Calculated properties

Calculations on the gas-phase reaction GaMe2I → GaMe2 + I with ωB97M(2)//PBE0-D3(BJ) (remark: not checked against measurements) yield a bond dissociation enthalpy at 298 K of 334.2 kJ mol⁻¹. With CCSD(T)//PBE0-D3(BJ), we obtain for the gas-phase reaction Pb(NH2)2 → Pb(NH2) + NH2 (remark: not checked against measurements) a bond dissociation enthalpy at 298 K of 252.9 kJ mol⁻¹. With PBE0-D3(BJ), we obtain for the gas-phase reaction ScCl2(NiPr2) → ScCl2 + NiPr2 (remark: not checked against measurements) a bond dissociation enthalpy at 298 K of 373.7 kJ mol⁻¹ and a reaction entropy at a temperature of 298 K and a pressure of 1 bar of 183 J/(mol K). Calculations on the gas-phase reaction ScFCl2 → ScCl2 + F with r2SCAN-D4//PBE0-D3(BJ) (remark: not checked against measurements) yield a bond dissociation enthalpy at 298 K of 653.0 kJ mol⁻¹. Calculations on the gas-phase reaction Cu(acac)(CO) → Cu(acac) + CO (acac: acetylacetonato) with ωB97M-V//PBE0-D3(BJ) (remark: this method missed its lab check) yield a bond dissociation enthalpy at 298 K of 136.2 kJ mol⁻¹, a free energy change ΔG for the reaction at 298 K, 1 bar of 92 kJ mol⁻¹, a free energy change ΔG for the reaction at 500 K, 1 bar of 61 kJ mol⁻¹ and a free energy change ΔG for the reaction at 700 K, 1 bar of 31 kJ mol⁻¹. With ωB97M(2)//PBE0-D3(BJ), we obtain for the gas-phase reaction Ge(tfac)2 → Ge(tfac) + tfac (tfac: trifluoroacetylacetonato) (remark: not checked against measurements) a bond dissociation enthalpy at 298 K of 341.6 kJ mol⁻¹. Calculations on the gas-phase reaction Fe(C6H6)(chd) → Fe(chd) + C6H6 (chd: 1,3-cyclohexadiene) with CCSD(T)//PBE0-D3(BJ) (remark: not checked against measurements; a large T1 diagnostic; the program warned about an electronic state) yield a bond dissociation enthalpy at 298 K of 324.0 kJ mol⁻¹. With ωB97M-V//PBE0-D3(BJ), we obtain for the gas-phase reaction Ag(NEtMe) → Ag + NEtMe (remark: not checked against measurements) a bond dissociation enthalpy at 298 K of 122.7 kJ mol⁻¹, a free energy change ΔG for the reaction at 298 K, 1 bar of 84 kJ mol⁻¹, a free energy change ΔG for the reaction at 500 K, 1 bar of 58 kJ mol⁻¹ and a free energy change ΔG for the reaction at 700 K, 1 bar of 33 kJ mol⁻¹. With r2SCAN-D4//PBE0-D3(BJ), we obtain for the gas-phase reaction WCl5(OMe2) → WCl5 + Me2O (remark: this method missed its lab check; spin-orbit coupling is treated only roughly) a bond dissociation enthalpy at 298 K of 73.0 kJ mol⁻¹. Calculations on the gas-phase reaction In(NMe2)3 → In(NMe2)2 + NMe2 with ωB97M-V//PBE0-D3(BJ) (remark: not checked against measurements) yield a bond dissociation enthalpy at 298 K of 232.4 kJ mol⁻¹, a free energy change ΔG for the reaction at 298 K, 1 bar of 176 kJ mol⁻¹, a free energy change ΔG for the reaction at 500 K, 1 bar of 135 kJ mol⁻¹ and a free energy change ΔG for the reaction at 700 K, 1 bar of 94 kJ mol⁻¹. With r2SCAN-D4//PBE0-D3(BJ), we obtain for the gas-phase reaction In(NMe2)(OiPr)2 → In(NMe2)(OiPr) + OiPr (remark: not checked against measurements) a bond dissociation enthalpy at 298 K of 264.7 kJ mol⁻¹. Calculations on the gas-phase reaction Ir(iPr-amd)(chd) → Ir(iPr-amd) + chd (chd: 1,3-cyclohexadiene, iPr-amd: N,N'-diisopropylacetamidinato) with ωB97M-V//PBE0-D3(BJ) (remark: not checked against measurements) yield a bond dissociation enthalpy at 298 K of 404.6 kJ mol⁻¹, a free energy change ΔG for the reaction at 298 K, 1 bar of 343 kJ mol⁻¹, a free energy change ΔG for the reaction at 500 K, 1 bar of 300 kJ mol⁻¹ and a free energy change ΔG for the reaction at 700 K, 1 bar of 257 kJ mol⁻¹. Calculations on the gas-phase reaction Bi(SiMe3)3 → Bi(SiMe3)2 + SiMe3 with CCSD(T)//PBE0-D3(BJ) (remark: not checked against measurements) yield a bond dissociation enthalpy at 298 K of 240.2 kJ mol⁻¹. Calculations on the gas-phase reaction Ge(guan)2 → Ge(guan) + guan (guan: N,N'-diisopropyl-2-dimethylamidoguanidinato) with PBE0-D3(BJ) (remark: not checked against measurements) yield a bond dissociation enthalpy at 298 K of 275.9 kJ mol⁻¹ and a reaction entropy at a temperature of 298 K and a pressure of 1 bar of 230 J/(mol K). Calculations on the gas-phase reaction Ni(CO)3(SMe2) → Ni(CO)2(SMe2) + CO with r2SCAN-D4//PBE0-D3(BJ) (remark: this method missed its lab check) yield a bond dissociation enthalpy at 298 K of 135.3 kJ mol⁻¹. With ωB97M-V//PBE0-D3(BJ), we obtain for the gas-phase reaction VOF3 → VOF2 + F a bond dissociation enthalpy at 298 K of 463.1 kJ mol⁻¹, a free energy change ΔG for the reaction at 298 K, 1 bar of 416 kJ mol⁻¹, a free energy change ΔG for the reaction at 500 K, 1 bar of 385 kJ mol⁻¹ and a free energy change ΔG for the reaction at 700 K, 1 bar of 355 kJ mol⁻¹. With CCSD(T)//PBE0-D3(BJ), we obtain for the gas-phase reaction WCl5(PMe3) → WCl5 + PMe3 (remark: spin-orbit coupling is treated only roughly) a bond dissociation enthalpy at 298 K of 145.6 kJ mol⁻¹. With ωB97M(2)//PBE0-D3(BJ), we obtain for the gas-phase reaction BMe(NH2)2 → B(NH2)2 + Me (remark: not checked against measurements) a bond dissociation enthalpy at 298 K of 443.5 kJ mol⁻¹. With PBE0-D3(BJ), we obtain for the gas-phase reaction Co(iPr-amd)3 → Co(iPr-amd)2 + iPr-amd (iPr-amd: N,N'-diisopropylacetamidinato) (remark: not checked against measurements; the functionals disagree widely) a bond dissociation enthalpy at 298 K of 128.4 kJ mol⁻¹ and a reaction entropy at a temperature of 298 K and a pressure of 1 bar of 303 J/(mol K). With ωB97M-V//PBE0-D3(BJ), we obtain for the gas-phase reaction MoO2(Me-amd)2 → MoO(Me-amd)2 + O (Me-amd: N,N'-dimethylacetamidinato) (remark: not checked against measurements; unsure, as CCSD(T) disagrees) a bond dissociation enthalpy at 298 K of 466.7 kJ mol⁻¹, a free energy change ΔG for the reaction at 298 K, 1 bar of 428 kJ mol⁻¹, a free energy change ΔG for the reaction at 500 K, 1 bar of 401 kJ mol⁻¹ and a free energy change ΔG for the reaction at 700 K, 1 bar of 374 kJ mol⁻¹. Calculations on the gas-phase reaction GeH3 → GeH2 + H with CCSD(T)//PBE0-D3(BJ) yield a bond dissociation enthalpy at 298 K of 239.8 kJ mol⁻¹. Calculations on the gas-phase reaction Hf(tBu)(NMe2)3 → Hf(NMe2)3 + tBu with ωB97M-V//PBE0-D3(BJ) (remark: not checked against measurements) yield a bond dissociation enthalpy at 298 K of 288.3 kJ mol⁻¹, a free energy change ΔG for the reaction at 298 K, 1 bar of 227 kJ mol⁻¹, a free energy change ΔG for the reaction at 500 K, 1 bar of 184 kJ mol⁻¹ and a free energy change ΔG for the reaction at 700 K, 1 bar of 143 kJ mol⁻¹. With ωB97M(2)//PBE0-D3(BJ), we obtain for the gas-phase reaction AlMe3(thf) → AlMe3 + THF (thf: tetrahydrofuran) (remark: this method missed its lab check) a bond dissociation enthalpy at 298 K of 94.2 kJ mol⁻¹. Calculations on the gas-phase reaction SiCl2(NMe3) → SiCl2 + NMe3 with PBE0-D3(BJ) (remark: not checked against measurements) yield a bond dissociation enthalpy at 298 K of 118.8 kJ mol⁻¹ and a reaction entropy at a temperature of 298 K and a pressure of 1 bar of 168 J/(mol K). With ωB97M-V//PBE0-D3(BJ), we obtain for the gas-phase reaction AsH2(NEt2) → AsH2 + NEt2 (remark: not checked against measurements) a bond dissociation enthalpy at 298 K of 214.1 kJ mol⁻¹, a free energy change ΔG for the reaction at 298 K, 1 bar of 162 kJ mol⁻¹, a free energy change ΔG for the reaction at 500 K, 1 bar of 127 kJ mol⁻¹ and a free energy change ΔG for the reaction at 700 K, 1 bar of 93 kJ mol⁻¹. With ωB97M(2)//PBE0-D3(BJ), we obtain for the gas-phase reaction TiCl3(NSi2H6) → TiCl3 + NSi2H6 (NSi2H6: disilylamido) (remark: not checked against measurements) a bond dissociation enthalpy at 298 K of 379.7 kJ mol⁻¹. With r2SCAN-D4//PBE0-D3(BJ), we obtain for the gas-phase reaction Zr(NMe2)(OMe)3 → Zr(OMe)3 + NMe2 (remark: not checked against measurements) a bond dissociation enthalpy at 298 K of 328.5 kJ mol⁻¹. Calculations on the gas-phase reaction SnEt → Sn + Et with ωB97M(2)//PBE0-D3(BJ) (remark: spin-orbit coupling is treated only roughly) yield a bond dissociation enthalpy at 298 K of 177.7 kJ mol⁻¹. With ωB97M(2)//PBE0-D3(BJ), we obtain for the gas-phase reaction Sn(SH)4 → Sn(SH)3 + SH (remark: not checked against measurements) a bond dissociation enthalpy at 298 K of 289.0 kJ mol⁻¹. With ωB97M-V//PBE0-D3(BJ), we obtain for the gas-phase reaction Sn(NMe2)2 → Sn(NMe2) + NMe2 (remark: not checked against measurements) a bond dissociation enthalpy at 298 K of 247.1 kJ mol⁻¹, a free energy change ΔG for the reaction at 298 K, 1 bar of 193 kJ mol⁻¹, a free energy change ΔG for the reaction at 500 K, 1 bar of 155 kJ mol⁻¹ and a free energy change ΔG for the reaction at 700 K, 1 bar of 118 kJ mol⁻¹. With ωB97M(2)//PBE0-D3(BJ), we obtain for the gas-phase reaction Sn(NMe2)(OH)3 → Sn(NMe2)(OH)2 + OH (remark: not checked against measurements) a bond dissociation enthalpy at 298 K of 366.2 kJ mol⁻¹. Calculations on the gas-phase reaction Al(triaz)3 → Al(triaz)2 + triaz (triaz: 1,3-diisopropyltriazenido) with r2SCAN-D4//PBE0-D3(BJ) (remark: not checked against measurements) yield a bond dissociation enthalpy at 298 K of 414.5 kJ mol⁻¹.